Formula, Symmetry, System, Theory, Remark, Result
In-Ga-O in the amorphous phase (In:Ga at. ratio 1:5), -, "Ga atom (bonded to 4 O; 3.96 Å from the defect) at an O vacancy holding two H (charge 0; as two H on metals; the missing O was bonded to 3 Ga; nearest metals Ga at 2.0 Å, Ga at 2.1 Å, Ga at 2.5 Å, Ga at 3.4 Å and In at 3.5 Å)", LAK on r2SCAN geometries, such values missed their lab check; a learned potential made the glass, quadrupole interaction constant C_Q of the ⁷¹Ga nucleus -13.9 MHz
"breaking of the Ti-O bond in a cluster model of TiO2, Ti(OH)2F-OTi(OH)3, on reaction with HF in the aqueous phase", -, "3 additional explicit water molecules, 1 M etchant, pathway in which the metal first binds the incoming group", PBE0-D3(BJ)/SMD//B3LYP-D4, "this method missed its lab check; includes the metal's uptake of water; the metal may hold too few waters; forms with a further bridge, which can be much lower, were left out", "reactant-complex free energy at 25 °C, referenced to the free reactants 2.3 kJ/mol; free energy of the Ti–F bond-forming transition state TS1 relative to the isolated reactants at 25 °C 13.0 kJ/mol; free energy at 25 °C of the intermediate with the bond unbroken and a new non-aqua ligand on the metal centre, relative to the isolated reactants -27.4 kJ/mol; G(TS2) − G(separated reactants) for the Ti–O bond-breaking step at 25 °C 22.8 kJ/mol; G(product complex) − G(separated reactants) at 25 °C -7.3 kJ/mol"
"hydroxylated m-HfO2(-111) (2.3 terminal OH nm⁻², 2.3 bridging OH nm⁻²)", -, "reaction Cr(CO)6 → Cr(CO)5* + CO (neutral ligand's displacement), 1.31 nm² surface cell", r2SCAN+rVV10, -, d(Cr–O) at the TS (bond formed) 2.86 Å; TS bond length of the Cr–C bond that is cleaved 2.91 Å; lower bound on the imaginary vibrational wavenumber of the transition state 127 cm-1
cubic C, "Fd-3m, no. 227", "B_C-Mg_C, charge +1, spin 1, about C3v symmetry, nucleus: B with 3 C at 1.53 Å and 1 Mg at 1.87 Å, part of the defect, 3.26 Å from the atom with the most spin", HSE06 hybrid DFT, in a test radical the isotropic part was over 25% off the all-electron value, principal ¹¹B hyperfine coupling constant of smallest magnitude -5.67 MHz; intermediate-magnitude principal value of the ¹¹B hyperfine tensor -6.23 MHz; largest-magnitude principal value of A(¹¹B) -6.23 MHz; core-polarization contribution to the ¹¹B isotropic hyperfine coupling constant -0.34 MHz
"6-atom Ni cluster on the bare, p(2×2)-reconstructed Si(100) surface with buckled dimers", -, most stable horizontal arrangement, r2SCAN+rVV10, may include a change of the surface itself; an atom lies within the surface; the lowest form lies wholly beneath the top layer; the flat form isn't level, "min. d(Ni–Ni), intracluster 2.46 Å; shortest interatomic distance to Si in the surface 2.24 Å; Σq_Bader over the cluster atoms -2.11 e; cluster net spin magnetic moment from Hirshfeld analysis 0.0 μ_B; E_adh (vs. isolated cluster at its as-adsorbed geometry, positive if bound) 20.73 eV"
amorphous In-Ga-Zn oxide (In:Ga:Zn = 2:1:3), -, "Zn atom (neighbours O at 1.96, 2.11, 2.15, 2.18 and 2.18 Å; nearest metal Ga at 2.84 Å; 2.64 Å from the defect) at interstitial H (charge +1; as a hydroxyl; nearest metals Zn at 2.4 Å, Ga at 2.4 Å, In at 2.4 Å, Zn at 2.6 Å and In at 2.7 Å)", r2SCAN ΔSCF, "not checked against measurements; a learned potential made the glass; includes a lasting rearrangement of the glass; without the cell's charged background, about 0.2 eV higher per unit of positive charge", Zn 2p XPS binding energy shift vs. the mean over Zn atoms in the defect-free film 0.37 eV
"breaking of the W-O bond in a cluster model of WO3, WO2(OH)-OWO2OH, on reaction with HBr in the aqueous phase", -, "microsolvated by 3 additional H2O, c(preassociated etchant) = 1 mol/L, entering ligand first adds to the metal center", LC-ωPBE-D3(BJ)/SMD//B3LYP-D4, "this method missed its lab check; the change with temperature is unreliable; the metal has fewer neighbors than in many solids, so may react far more easily than its film; the metal may hold too few waters; ωB97M-V's barriers on metals are below measured ones; forms with a further bridge, which can be much lower, were left out", log10 of the pseudo-first-order Eyring rate constant per bond in s⁻¹ at 80 °C and 1 mol/L preassociated etchant 4.2
rhombohedral Bi3SbTe6, "R-3m, no. 166", "Cr_i, ordered alloy", r2SCAN+rVV10, -, "Q_Bader(Cr), q = +3 1.02 e; Q_Bader(Cr), q = +2 0.95 e; Q_Bader(Cr), q = +1 0.85 e"
subsurface interstitial F under the Rh(111) surface, -, "the most weakly bound atom of an adsorbed layer of 5.3 F atoms/nm² (3 per cell), with the others left on the surface, most stable site 2.15 to 4.3 Å deep", RPBE on rescaled rev-vdW-DF2 geometries, "the same calculation in rev-vdW-DF2 missed its lab check on pure metals; a host atom moved far off its site; metastable, as a structure with a displaced host atom lies lower", energy relative to adsorbed F 4.50 eV
clean GaP(110), -, "reaction Te(C2H5)2(g) → TeC2H5* + C2H5* (dissociative adsorption; TeC2H5 goes to the Ga atom and C2H5 to the P atom) at two bonded surface atoms (bare Ga and bare P), 1.25 nm² cell", transition-state theory on HSE06-D3(BJ)//r2SCAN+rVV10, r2SCAN+rVV10 missed its lab check on barriers, log_10 k(400 °C) for barrier crossing by the adsorbed reactant (k in s⁻¹) -1.2; log_10 k(550 °C) for barrier crossing by the adsorbed reactant (k in s⁻¹) 1.6; log_10 k(700 °C) for barrier crossing by the adsorbed reactant (k in s⁻¹) 3.5
"hydroxylated anatase TiO2(001), with 4.7 terminal OH per nm²", -, "surface Ti atom (bonded to 5 O, and to N of the adsorbate; 1.6 Å below the adsorbate-free surface's top heavy atom; one of 2 alike) beside intact adsorbed N2H4, coverage 0.78 per nm²", r2SCAN+rVV10, the real surface's full reconstruction is left out, distance from Ti to its nearest bonded O neighbour 1.83 Å; max. Ti-O bond distance 1.97 Å; length of the Ti-N bond to the adsorbed species 2.39 Å
monoclinic ZrO2, P21/c, "Sr on Zr's site next to Ta on Zr's site, charge 0, spin 1/2, about C1 symmetry, nucleus: Zr with 7 O at 2.03 to 2.47 Å, 2.04 Å from the atom with the most spin", HSE06 hybrid DFT, this charge is never the stable one; the isotropic part is numerically unsure by about 3 MHz; the isotropic part lacks core polarization, ⁹¹Zr hyperfine interaction tensor eigenvalue closest to zero 13.4 MHz; ⁹¹Zr hyperfine interaction tensor eigenvalue of second-largest magnitude 14.6 MHz; largest-magnitude principal value of the ⁹¹Zr hyperfine tensor 16.4 MHz
wurtzite AlN, "P63mc, no. 186", "Ca_Al-Sc_Al, charge +1, spin 1, about Cs symmetry, nucleus: Al with 4 N at 1.85 to 1.91 Å, 1.91 Å from the atom with the most spin, mean of 2 alike", HSE06 hybrid DFT, -, aluminum-27 nuclear quadrupole coupling eQV_zz/h 6.52 MHz; EFG asymmetry parameter η 0.68; N↑ − N↓ in the atom's Voronoi cell -0.005 electrons; Ns↑ − Ns↓ in the atom's PAW sphere -0.003 electrons; atomic p spin population ρp (PAW sphere) -0.006 electrons; d-orbital spin population in the atom's PAW sphere 0.003 electrons
In-Zn-O in the amorphous phase (In:Zn at. ratio 2:1), -, "In atom (neighbours O at 2.05, 2.05, 2.13, 2.13 and 2.48 Å; nearest metal Zn at 3.21 Å; 3.12 Å from the defect) at interstitial H (charge +1; as a hydroxyl; nearest metals Zn at 2.3 Å, Zn at 2.4 Å, In at 2.7 Å, Zn at 2.9 Å and In at 2.9 Å)", LAK ΔSCF on r2SCAN geometries, "not checked against measurements; a learned potential made the glass; without the cell's charged background, about 0.2 eV higher per unit of positive charge", In 3d XPS binding energy shift vs. the mean over In atoms in the defect-free film 0.05 eV
dissociation of adsorbed SiBrI into adsorbed SiI and adsorbed Br on the Si-terminated (021) surface of ZrSi2 (c < a < b setting), -, -, r2SCAN+rVV10//rev-vdW-DF2, not checked against measurements, "energy change of the surface reaction, each species adsorbed on its own -1.03 eV"
CH on Al-terminated Ni2Al3(10-11), -, -, rev-vdW-DF2, -, net charge of the adsorbed species by Bader analysis -2.29 e; ΔΦ upon adsorption (1 adsorbate per 1.21 nm²) -0.11 eV; upper end of the adsorbate's harmonic vibrational spectrum 2957 cm-1